* W4S5Se3 [Pm], neutral tungsten self-interstitial (W_i), 24-atom supercell, referenced to the pure elements: PBE (remark: doubtful: it includes the strain energy of another functional's geometry) formation energy E_f 4.61 eV
* G-phase Zr6Co7Al16, neutral cobalt monovacancy (V_Co) (site 1 of 2), 29-atom supercell, referenced to the pure elements: PBEsol formation energy E_f 1.82 eV
* ZrTi2N3 [P-3m1], neutral nitrogen monovacancy (V_N) (next to 6 Ti), 24-atom supercell, referenced to the pure elements: PBE formation energy E_f 2.61 eV
* Ba3GeO5 [I4/mcm], neutral barium monovacancy (V_Ba) (8-fold site), 36-atom supercell, referenced to the pure elements: r2SCAN (remark: doubtful: it includes the strain energy of another functional's geometry) formation energy E_f 7.30 eV
* Al [Fm-3m], neutral interstitial hydrogen (H_i), 27-atom supercell, referenced to the pure elements: PBE (remark: doubtful) formation energy E_f 0.83 eV
* Rb2MnS2 [Ibam], neutral interstitial hydrogen (H_i), 30-atom supercell, referenced to the pure elements: r2SCAN (remark: not the ground state) formation energy E_f 1.10 eV
* TiSiC2 [P63mc], neutral Si-on-C antisite (next to 3 Si and 1 Ti), 32-atom cell, from the pure elements: PBEsol (remark: doubtful: it includes the strain energy of another functional's geometry) formation energy E_f 1.55 eV
* CsCl-type CsBr, neutral bromine self-interstitial (Br_i), 32-atom simulation cell, Br-rich chemical potentials: PBE (remark: doubtful: it includes the strain energy of another functional's geometry) formation energy E_f 1.05 eV
* InGaSSe [P-6m2], neutral S vacancy, 32-atom cell, from the pure elements: SevenNet-l3i5+D3(BJ) (machine-learned potential) formation energy E_f 2.51 eV
* Co2Al5 [P6_3/mmc], neutral aluminum monovacancy (V_Al) (next to 6 Al and 6 Co), 28-atom simulation cell, Al-rich chemical potentials: rev-vdW-DF2 formation energy E_f 2.19 eV
* rock-salt ZrN, neutral nitrogen self-interstitial (N_i), 32-atom simulation cell, Zr-rich chemical potentials: PET-OMat-S (machine-learned potential) formation energy E_f 6.51 eV
* SnSi11 [R3], neutral silicon monovacancy (V_Si) (site 7 of 7), 24-atom simulation cell, Si-rich chemical potentials: SevenNet-l3i5 (machine-learned potential) formation energy E_f 2.87 eV